* Rh3Zr2Hf, slab cut parallel to the (001) plane, about 15 Å thick (on the ordered crystal's own axes), with Ni for the outermost Rh: DFT (r2SCAN) work function φ 3.5 eV
* V2MoO6 (P42/mnm), (001) surface, 12.3 Å film: DFT (r2SCAN) work function φ 4.3 eV